{"compound": "ordered W0.75Mo0.25O3", "space_group": "No. 25", "system": "-1% (010) biaxial strain", "method": "HSE06@PBE", "computed electronic band gap [eV]": 2.0}
{"compound": "HgN3", "space_group": "P21/c", "method": "r2SCAN+D3(BJ)", "conduction-band effective mass [m_e]": 1.59}